{"compound": "intact Al–O bond near the amorphous Al2O3/amorphous In3GaZn2O8 interface", "system": "2.8 Å into the amorphous Al2O3 from interface 2, total charge 0, reaction: among the atoms of Al-O + HF, a step that breaks O-Al, Al-O, Al-O and O-H and forms Al-O, Al-O and O-H", "method": "r2SCAN+rVV10", "remark": "one path at one site in one model; an end point may not be fully relaxed; not checked against measurements", "energy difference between final and initial states, E_f − E_i [eV]": -0.38}
{"compound": "(100) face of β-ZrF4", "system": "reaction Zr* + F* + Ga(NMe2)3(g) → Zr(NMe2)* + GaF(NMe2)2(g) at a top Zr atom (originally bonded to 6 F), surface unit cell of 1.54 nm²", "method": "ωB97M-V//r2SCAN+rVV10", "remark": "not checked against measurements", "energy change on ligand uptake [eV]": -0.04}
{"compound": "free pair of neutral rubidium and molybdenum atoms", "system": "energy: CM frame, scattering: classical, potential: repulsive part, state: lowest found", "method": "scalar-relativistic MP2", "remark": "not checked against measurements; less sure, as one determinant describes the pair poorly", "diffusion cross-section Q⁽¹⁾ at E = 100 eV [Å²]": 4.88, "diffusion cross-section Q⁽¹⁾ at E = 300 eV [Å²]": 3.07, "diffusion cross-section Q⁽¹⁾ at E = 1000 eV [Å²]": 1.65, "diffusion cross-section Q⁽¹⁾ at E = 3000 eV [Å²]": 0.854}
{"compound": "splitting of a free WHCl4 molecule into neutral WCl4 and H fragments", "method": "CCSD(T)//ωB97X-D3(BJ)", "remark": "not checked against measurements", "dissociation energy at 0 K [eV]": 1.91}
{"compound": "reaction MoCl2* + H* → MoCl* + HCl* on Mo/Si-terminated tetragonal MoSi2(110)", "method": "harmonic transition-state theory on r2SCAN+rVV10//rev-vdW-DF2", "remark": "the same calculation in rev-vdW-DF2 missed its lab check on barriers", "log10 of the forward rate coefficient in s⁻¹ per surface site at 200 °C, for unit coverages of the reactants": -8.7, "log10 of the forward rate coefficient in s⁻¹ per surface site at 300 °C, for unit coverages of the reactants": -4.8, "log10 of the forward rate coefficient in s⁻¹ per surface site at 400 °C, for unit coverages of the reactants": -2.1, "lg(k_rev/s⁻¹) at 300 °C, site-normalised, unit coverages": 12.8}
{"compound": "phosphosilicate glass (PSG) with P:Si = 1:8 (Si32P4O74 model)", "system": "one NH3 molecule, lowest-energy interstitial site of one cell, centre 2.25 Å from the nearest pristine host atom, shortest contact with the host N···Si 1.98 Å", "method": "rev-vdW-DF2 on r2SCAN+rVV10 geometries", "remark": "not checked against measurements; the glass is a bond-switching model", "E(host + dissolved gas) − E(host) − E(free gas) [eV]": -0.82}
{"compound": "OH-terminated m-ZrO2(-111) (4.5 bridging OH nm⁻²)", "system": "C atom (in C6H5S; bonded to 2 C and S) of reacted PhSH (split into C6H5S (on Zr) and H (on O)), θ = 0.75 nm⁻²", "method": "HSE06 ΔSCF on r2SCAN+rVV10 geometries", "remark": "its lab check passed, but had no case like this; other products may be lower", "C 1s BE (vs. E_vac of the adsorbate-free surface, one-point calibration to experiment) [eV]": 289.58}
{"compound": "TiAlN2", "space_group": "I41/amd", "system": "interstitial Au, an ordered alloy", "method": "optB86b-vdW on r2SCAN geometries", "remark": "not checked against measurements", "solution energy of Au relative to bulk Au [eV]": 11.61}
{"compound": "free pair of neutral helium and titanium atoms", "system": "lowest state found, referenced to the free atoms", "method": "scalar-relativistic Hartree-Fock", "remark": "not checked against measurements", "interatomic potential at 1.2 Å [eV]": 7.074, "interatomic potential at 1.3 Å [eV]": 4.863, "interatomic potential at 1.4 Å [eV]": 3.396, "interatomic potential at 1.5 Å [eV]": 2.449, "interatomic potential at 1.6 Å [eV]": 1.862, "interatomic potential at 1.8 Å [eV]": 1.236}
{"compound": "elementary step *NH3 + *O → *NH2 + *OH on the Si-terminated RhSi(011) surface (MnP structure, b < a < c)", "method": "harmonic transition-state theory on RPBE//rev-vdW-DF2", "lg(k_rev/s⁻¹) at 300 °C, site-normalised, unit coverages": 1.5}
{"compound": "reaction Ir(EtCp)* + O* → Ir* + cyclo[C(CH2CH3)(O)CHCHCHCH]* on Ir(211)", "method": "rev-vdW-DF2", "remark": "the saddle is only one stage's, and another may be higher; DFT didn't follow the whole path", "Ir–C distance in the transition state, breaking bond [Å]": 2.44, "d_TS(C-O), forming bond [Å]": 1.47, "absolute value of the transition-state imaginary frequency, frozen slab [1/cm]": 116, "net Bader charge on the adsorbate in the activated complex [e]": -0.73, "ZPE(TS) − ZPE(reactant state) [eV]": -0.05}
{"compound": "adlayer of MoCp on Si-terminated Mo3Si(110)", "system": "2.03 nm² surface supercell", "method": "rev-vdW-DF2", "surface work function at 2.0 adsorbates/nm² [eV]": 3.81, "mean Bader charge per adsorbate at 2.0 per nm² [e]": 0.24, "surface work function at 3.0 adsorbates/nm² [eV]": 3.75, "mean Bader charge per adsorbate at 3.0 per nm² [e]": 0.15, "surface work function at 3.4 adsorbates/nm² [eV]": 3.77, "mean Bader charge per adsorbate at 3.4 per nm² [e]": 0.13}